Simulation summary

scalar-relativistic Hartree-Fock predicts that a single gas-phase pair of neutral K and Ir atoms (unrestricted formalism, lowest electronic state obtained) (remark: unlike r2SCAN's) has a 2M_S at R = 1.8 Å of 2. scalar-relativistic Hartree-Fock gives an isolated pair of neutral Al and Fe atoms (lowest electronic state found, spin-unrestricted) (remark: unlike r2SCAN's) a 2M_S at R = 0.9 Å of 3, a 2M_S at R = 1 Å of 3, a 2M_S at R = 1.1 Å of 5, a 2M_S at R = 1.2 Å of 5, a 2M_S at R = 1.3 Å of 5 and a 2M_S at R = 1.4 Å of 5. scalar-relativistic Hartree-Fock predicts that a single gas-phase pair of neutral Cd and Te atoms (unrestricted formalism, lowest electronic state obtained) (remark: unlike r2SCAN's) has a 2M_S at R = 0.4 Å of 2, a 2M_S at R = 0.45 Å of 2, a 2M_S at R = 0.6 Å of 4, a 2M_S at R = 0.9 Å of 2, a 2M_S at R = 2.4 Å of 2 and a 2M_S at R = 2.6 Å of 2. scalar-relativistic ωB97M-V gives a single gas-phase pair of neutral Ti and Ru atoms (unrestricted formalism, lowest electronic state obtained) (remark: unlike r2SCAN's) a 2M_S at R = 0.45 Å of 2 and a 2M_S at R = 0.5 Å of 2.